DFT results

transition-state theory on r2SCAN+rVV10 predicts that the reaction Al-O + H2O → Al-OH + H-O of one molecule with one Al-O bond in amorphous LaAlO3 (at one 1.73 Å bond picked as typical, with the attacked Al bonded to 4 O, and the leaving O to 2 Al and 2 La at angles of 84°, 118° and 131° to the bond) (remark: not checked against measurements; a learned potential made the glass; other bonds change too; the search is unsure in glasses with a metal; the attacked bond doesn't fully break; no tunnelling or back reaction) has a log10(r/s⁻¹) for the per-bond rate r at 400 °C and an equilibrium gas pressure of 1 bar of -3.4 and a log10(r/s⁻¹) for the per-bond rate r at 900 °C and an equilibrium gas pressure of 1 bar of 0.3. transition-state theory on r2SCAN+rVV10 predicts that the reaction Zn-O + CH3OH → Zn-OCH3 + H-O of one molecule with one Zn-O bond in glassy Zn₂SiO₄ (for cleavage of one typical Zn–O bond of length 2.01 Å, Zn center bound to 4 O, departing O bound to 1 Si and 3 Zn, angles at O of 95°, 123° and 135° to the bond) (remark: not checked against measurements; a learned potential made the glass; other bonds change too; may be several orders of magnitude too high; the search is unsure in glasses with a metal; includes a lasting rearrangement of the glass; no tunnelling or back reaction) has a log10(r/s⁻¹) for the per-bond rate r at 25 °C and an equilibrium gas pressure of 1 bar of -42.5. transition-state theory on r2SCAN+rVV10 gives the reaction Si-O + HF → Si-F + H-O of one molecule with one Si-O bond in glassy CaMgSi₂O₆ (local environment of one typical 1.67 Å bond: 4 O around the attacked Si, 2 Si and 1 Ca around the leaving O, whose remaining bonds make 88° and 111° with that bond) (remark: not checked against measurements; a learned potential made the glass; other bonds change too; may be several orders of magnitude too high; the search is unsure in glasses with a metal; rough, as the saddle's unstable mode wasn't resolved; no tunnelling or back reaction) a log10(r/s⁻¹) for the per-bond rate r at 25 °C and an equilibrium gas pressure of 1 bar of -8.7.